Crystal & Space group & System & Method & Remark & Result \\
\hline
clean W(110) surface & - & tetrakis(tert-butoxo)hafnium adsorbed on a full inhibitor layer of 3-hexyne (bound by hexyne → C6H9* + ½ H2; 3.4 per nm²), 1.48 nm² cell & transition-state theory on optB88-vdW//r²SCAN+rVV10 & not checked against measurements; with estimated vibrations & common logarithm of k_des in s⁻¹ for the molecularly adsorbed species leaving intact at 150 °C 8.7; common logarithm of k_des in s⁻¹ for the molecularly adsorbed species leaving intact at 250 °C 11.0; common logarithm of k_des in s⁻¹ for the molecularly adsorbed species leaving intact at 350 °C 12.6 \\
the reaction CH3CH(CH3)OH* → CH3C(CH3)OH* + H* on Mo(110) & - & - & harmonic transition-state theory on r²SCAN+rVV10//rev-vdW-DF2 & the same calculation in rev-vdW-DF2 missed its lab check on barriers & base-10 logarithm of the forward reaction rate constant in s⁻¹ at 200 °C 4.6; base-10 logarithm of the forward reaction rate constant in s⁻¹ at 300 °C 6.0; base-10 logarithm of the forward reaction rate constant in s⁻¹ at 400 °C 7.0; lg(k_rev/s⁻¹) at 300 °C, site-normalised, unit coverages 3.0; log10 of the reactive uptake coefficient per gas-surface collision at T = 300 °C -0.9 \\
pristine NiAl(110) & - & surface Ni atom (bonded to H, 6 Al and 4 Ni; 0.2 Å below the adsorbate-free surface's top heavy atom; one of 2 alike) beside reacted AsH3 (split into AsH (on Al and Ni) and 2 × H (on Ni)), coverage 1.08 per nm² & r²SCAN on r²SCAN+rVV10 geometries & other products may be lower & net Bader charge of the nickel atom in the ground state -1.36 e; QTAIM charge of Ni in the presence of the core hole, including the hole's charge -0.60 e \\
tin-doped HfO2 in the polar Pca2_1 phase, Sn on 6.25% of cation sites & - & stress-free, one quasi-random Hf30Sn2O64 cell, uniform polarization reversal through the tetragonal structure & r²SCAN+rVV10 & this method missed its lab check; real films switch at far lower fields & E_c (intrinsic, max. path slope, forward) 16.3 MV/cm; theoretical intrinsic coercivity from the steepest slope of the polarization-reversal path, backward 22.6 MV/cm \\
lithium tantalate & R3c, no. 161 & LiNbO3-type structure, in compression along [2-1-10], other stresses relaxed & DFT (r2SCAN) & - & lowest elastic wave modulus when strained 14% in compression 16.3 GPa \\
amorphous SiO2 with 4.1 OH per nm² & - & reaction O-H* + MoOCl4 → O-MoOCl3* + HCl at a full inhibitor layer of (dimethylamino)trimethylsilane (bound by SiMe3(NMe2) + H* → SiC3H9* + C2H7N; 2.8 per nm²), 1.45 nm² cell, gas at 10 Pa & transition-state theory on r²SCAN+rVV10 & not checked against measurements; one patch of a glass that a learned potential made; the slab has a lower form; with estimated vibrations & Arrhenius E_a of the reaction from the adsorbed state at 400 °C 2.10 eV; log10 of the first-order pre-exponential factor for reaction of the adsorbed species in s⁻¹ at 400 °C 11.7; log10[k(400 °C)/s⁻¹] for the adsorbed precursor state reacting -4.0; common logarithm of the rate coefficient for the reverse process (per second) at 400 °C 3.0; log10 of the reaction probability per impingement at T = 400 °C -18.0 \\
clean Ru(0001) surface & - & reaction [C4H8S]H* + RuO4 → [C4H8S]ORuO2(OH)* at a full inhibitor layer of butanethiol (bound by BuSH → C4H9S* + ½ H2; 5.7 per nm²), 1.57 nm² cell, gas at 10 Pa & transition-state theory on r²SCAN+rVV10 & not checked against measurements; each molecule is taken to wait as the bound ion; with estimated vibrations & common logarithm of the rate coefficient for the reverse process (per second) at 250 °C -6.0; log10 of the reaction probability per impingement at T = 250 °C -6.1 \\
scission of the Si-N bond of Si(OH)3-N(SiH3)2 (a Si3N4 model cluster) by H2F3⁻ in aqueous solution & - & 3 further explicit waters, etchant at 1 mol/L, associative path & PBE0-D3(BJ)/SMD//B3LYP-D4 & this method missed its lab check; ωB97M-V's Si-N barriers are far below those from measured etch rates & Δ‡G at 25 °C (greatest increase from the reactants or any preceding local minimum) 58.9 kJ mol⁻¹; lg(k/s⁻¹) per bond from Eyring theory at 25 °C and c(etchant) = 1 mol/L 2.5 \\
OH⁻ attack on GeH(SiH3)F–H (molecular model of SiGe) in water with rupture of the Ge–H bond & - & 3 further explicit waters, etchant at 1 mol/L, associative path & DLPNO-CCSD(T)/CBS//B3LYP-D4 plus ωB97M-V/SMD solvation & this method missed its lab check; ωB97M-V's barriers for Ge and SiGe are far above those from measured etch rates & Δ‡G at 25 °C (greatest increase from the reactants or any preceding local minimum) 98.7 kJ mol⁻¹; lg(k/s⁻¹) per bond from Eyring theory at 25 °C and c(etchant) = 1 mol/L -4.5 \\
a-InGaZnO (In:Ga:Zn = 1:3:6) & - & Ga atom (bonded to 4 O; 3.69 Å from the defect) at an O vacancy holding one H (charge +1; as H on metal; the missing O was bonded to 1 Ga and 2 Zn; nearest metals Ga at 1.8 Å, Zn at 1.9 Å, Zn at 2.3 Å, Zn at 2.6 Å and Ga at 3.3 Å) & HSE06 on r²SCAN geometries & such values missed their lab check; a learned potential made the glass & ⁷¹Ga quadrupolar coupling constant C_Q -7.7 MHz \\
gas-phase dissociative ionization e⁻ + Si(NEt2) → Si + NEt2⁺ (rearranged) + 2 e⁻ & - & - & CCSD(T)//ωB97X-D3(BJ) & not checked against measurements & thermochemical threshold at 0 K 9.02 eV \\
elementary step CCCCC* + * → CCC* + C2* on Si-terminated Mo3Si(110) & - & - & r²SCAN+rVV10//rev-vdW-DF2 & not checked against measurements & ΔE of reaction with adsorbates at infinite separation 0.58 eV \\
N in place of one Ru atom in the top plane of the Al/Ru-terminated RuAl(110) surface & - & N relaxes off the site & BEEF-vdW on rescaled rev-vdW-DF2 geometries & the same calculation in rev-vdW-DF2 missed its lab check on pure metals & substitution energy of N for Ru (N referenced to gas-phase NH3 minus 3/2 H2, Ru to solid Ru) 1.30 eV; impurity segregation energy, E(this site) − E(same site type 4.2 Å deep) -1.75 eV \\
monoclinic hafnia & - & As-on-O substitution, on the O site with 4 Hf neighbours at a mean 2.20 Å, net spin 1 μB at charge +4 and 0 μB at charge +3 & HISS & it has rearranged away from the named sites; one charge is never the lowest (negative U); an unsure charge correction & ΔQ in the one-dimensional configuration coordinate diagram (+4/+3) 2.54 amu^½ Å; max. atomic displacement, +4/+3 0.10 Å \\
W at the S site of a free-standing 2H-phase Janus WSSe monolayer & - & - & hybrid DFT (HSE06) & not checked against measurements & neutral formation energy E_form (μ_W from bcc W, μ_S from α-S) 6.89 eV \\
silicon & Fd-3m, no. 227 & ordered Mg-for-Si substitution (1 per 16 Si sites), neutral Si15Mg cell of symmetry F-43m, in shear on (111) along [11-2], other stresses relaxed & DFT (r2SCAN) & not checked against measurements; the functionals may not fail in the same way; earlier instabilities weren't tested & ideal shear strength (first maximum of the true stress) 6.15 GPa; engineering shear strain at peak shear stress 28 %; solute-induced relative change in the ideal shear strength (ISS) of the host -35.0 % \\
perovskite CaTiO3:Ta,N (1 Ta_Ti + 1 N_O per 8 f.u.) & - & lowest arrangement found, stress-free, space group P1, pseudocubic axes a ≤ b ≤ c & DFT (LDA) & the same calculation in PBEsol on the r2SCAN+rVV10 structure missed its lab check & optical dielectric constant ε_opt (E ∥ a) 6.24; clamped-ion permittivity along the b axis 6.28; optical permittivity ε_∞ along c 6.76 \\
ClF3 at the H-terminated 4H-SiC(0001) surface, one H atom per topmost Si & - & coverage 1.02 per nm², reacted: split into FCl (unbound) and 2 × F (on Si), 2 Cl-F bonds opened & HSE06-D3//r²SCAN+rVV10 & not checked against measurements; other products may be lower & reactive adsorption energy from the gas (negative if exothermic) -6.94 eV \\
alpha-aluminum oxide & R-3c, no. 167 & N-on-O substitution, in its lowest form at each charge & DFT (r2SCAN) & not checked against measurements & relaxation volume in charge state -1 with the Fermi level at the valence band maximum 3.2 Å³; relaxation volume of the defect with charge -1, electron chemical potential at the CBM -4.8 Å³; slope of defect formation energy vs. (001) biaxial tensile strain, charge state -1, Fermi level at VBM -168 meV/%; dE_f/dε for uniaxial stress ∥ [100] (ε > 0 in tension, q = -1, E_F = E_VBM, min. over orientations) -65 meV/%; maximum strain derivative of the defect formation energy over orientations, uniaxial tension along [100], charge state -1, Fermi level at the VBM -49 meV/% \\
Ga-substituted ZnO (P63mc, Zn-site dopant fraction 6.25%, dopant concentration 2.6×10²¹ cm⁻³) & - & periodic array of neutral dopants, at the undoped r2SCAN lattice, no spin-orbit coupling & LAK on r²SCAN geometries & not checked against measurements & shift caused by doping in the lowest of the levels split from the top of the valence band -0.591 eV; share of the valence-band-edge spectral weight in the lowest split level 9 %; energy shift upon doping of the second-lowest component of the split valence band maximum -0.035 eV; Bloch spectral weight of the second level of the split VBM in order of increasing energy 80 % \\
HF2⁻ attack on Si(SiH3)(SnH3)(OH)–H (molecular model of SiGeSn) in water with rupture of the Si–H bond & - & 3 further explicit waters, etchant at 1 mol/L, direct path with no adduct & PBE0-D3(BJ)/SMD//B3LYP-D4 & this method missed its lab check; the change with temperature is unreliable; a lower path may exist & lg(k/s⁻¹) per bond from Eyring theory at 80 °C and c(etchant) = 1 mol/L -5.7 \\
a-InGaZnO (In:Ga:Zn = 5:1:6) & - & O atom (bonded to 4 Zn at 1.91 to 2.11 Å), defect-free, quenched sample 4 & LAK on r²SCAN geometries & such values missed their lab check; a learned potential made the glass & ¹⁷O NMR quadrupolar coupling parameter C_Q -1.84 MHz \\
gaseous PdOCl & - & name: chlorooxopalladium & ωB97M-V//ωB97X-D3(BJ) & the doublet is spin-contaminated, so the true gap may differ much & electronic energy of the doublet relative to the quartet 0.34 eV \\
gaseous Zn(OH)2 & - & name: dihydroxozinc & binary-encounter-Bethe (BEB) theory on Hartree-Fock orbitals with an ωB97M-V threshold & not checked against measurements & total EI cross section (100 eV) 6.49 Å²; total EI cross section (200 eV) 5.83 Å²; total EI cross section (500 eV) 3.91 Å²; total EI cross section (1000 eV) 2.54 Å² \\